Calculated properties

tetragonal CdSiN$_{2}$ (I$\bar{4}$2d), +1.2% (001) biaxial strain by GGA-PBEsol → lowest optical phonon at the zone centre (negative if imaginary) 122.0 cm⁻¹, mean electronic relative permittivity 5.859, long-wavelength refractive index (mean over directions) 2.421, birefringence (extraordinary less ordinary index) -0.071
GaAl3PAs3 (Cm) by GGA-PBEsol → lowest optical phonon at the zone centre (negative if imaginary) 66.74 cm⁻¹, mean electronic relative permittivity 9.993, long-wavelength refractive index (mean over directions) 3.161
L12 Au$_{3}$Li, using the Au$_{3}$Cu cell parameters by r2SCAN meta-GGA → lowest optical phonon at the zone centre (negative if imaginary) 87.01 cm⁻¹, electron-phonon coupling constant λ 0.281, electrons' mean free path at 300 K 18.92 nm
orthorhombic Mn$_{2}$SnSe$_{4}$ (manganese tin selenide) (Cmmm) by MACE-MPA-0 (machine-learned potential) → lowest optical phonon at the zone centre (negative if imaginary) 56.49 cm⁻¹
Rb4ZnP2 (R-3m) by MACE-MPA-0 (machine-learned potential) → lowest optical phonon at the zone centre (negative if imaginary) 37.88 cm⁻¹
monoclinic AlIn$_{3}$P$_{3}$Sb (Pm), +2.4% [100] uniaxial strain, lateral dimensions fixed by r2SCAN meta-GGA → lowest optical phonon at the zone centre (negative if imaginary) 49.12 cm⁻¹
Sr2ScNbO6 (Fm-3m) by r2SCAN meta-GGA → lowest optical phonon at the zone centre (negative if imaginary) -151.2 cm⁻¹, mean electronic relative permittivity 4.486, long-wavelength refractive index (mean over directions) 2.118, birefringence (extraordinary less ordinary index) 0.000
tetragonal Sc$_{2}$HfCu intermetallic (P4/mmm), uniaxial strain ∥ [001]: +1% by r2SCAN meta-GGA → lowest optical phonon at the zone centre (negative if imaginary) 102.3 cm⁻¹